According to r2SCAN on HSE06 geometries, a pair made of a copper interstitial and a substitutional zinc dopant (Cu_i–Zn_Si) in silicon-I (charge +1, spin 1, about C3v symmetry, nucleus: Si with 3 Si at 2.35 Å, 1 Zn at 2.55 Å and 1 Cu at 2.58 Å, with the most spin, mean of 3 alike) (remark: the ground state is unsure; probably depends on the cell's size) has an atomic spin population (Voronoi partitioning) of 0.166 electrons.
At the r2SCAN on HSE06 geometries level, a pair made of an oxygen vacancy defect and nitrogen on the oxygen site (Vac_O–N_O) in monoclinic hafnium oxide [P2_1/c] (charge 0, spin 1/2, on the O site with 4 Hf at a mean 2.20 Å and the O site with 3 Hf at a mean 2.08 Å, about C1 symmetry, nucleus: Hf with 6 O at 2.03 to 2.23 Å, with the most spin) shows an atomic spin population (Voronoi partitioning) of 0.287 electrons.
According to r2SCAN on HSE06 geometries, a pair made of gallium on the silicon site and boron on the silicon site (Ga_Si–B_Si) in alpha-quartz silica (charge -1, spin 1/2, about C1 symmetry, nucleus: Si with 4 O at 1.59 to 1.63 Å, 3.77 Å from the atom with the most spin) has an atomic spin population (Voronoi partitioning) of 0.000 electrons.
At the PBEsol on HSE06 geometries level, Cl on C's site in 4H-SiC [P63mc] (4H polytype, charge +2, spin 1/2, on the hexagonal site of C, about Cs symmetry, nucleus: Si with 3 C at 1.83 Å, 1 Cl at 2.50 Å and 3 Si at 2.62 to 2.63 Å, with the most spin) shows an atomic spin population (Voronoi partitioning) of 0.245 electrons.
At the PBEsol on HSE06 geometries level, a silicon vacancy defect (Vac_Si) in beta-silicon nitride (charge 0, spin 1, about Cs symmetry, nucleus: Si with 4 N at 1.73 to 1.74 Å, 4.38 Å from the atom with the most spin, mean of 2 alike) shows an atomic spin population (Voronoi partitioning) of 0.001 electrons.